compound, space group, system, theory, calculated bandgap [eV]
Ir2Pt(100) surface, No. 139, 9.6 Å thick layer, HSE06, 0.00
Rb2PbO3(110) surface, No. 62, 7.9 Å thick layer, LDA, 1.64
LaO2, No. 12, -, HSE06, 5.18
lithium zinc orthophosphate(100) surface, No. 82, 7.1 Å thick layer, HSE06, 5.64